{"formula": "tetragonal Ti2Ru3RhAl2", "sg": "P4/mmm, #123", "case": "Mn at the Rh position (Mn(Rh)), 1 of 4 replaced", "xc": "DFT-PBEsol", "lattice parameter a [Å]": 3.025, "c [Å]": 11.96, "average bond length at the dopant site (14 nearest neighbors) [Å]": 2.795, "relative change in volume per atom [%]": -0.840}
{"formula": "BiSbSe2Te", "case": "I at the Se position (I(Se)) (next to 1 Bi and 2 Sb) in a sheet, 1 of 8 replaced", "xc": "DFT-PBEsol", "lattice parameter a [Å]": 4.239, "length of lattice vector b [Å]": 7.285, "separation of the outermost nuclei along the surface normal [Å]": 7.405, "average bond length at the dopant site (3 nearest neighbors) [Å]": 3.195, "ΔA_atom/A_atom [%]": 4.650}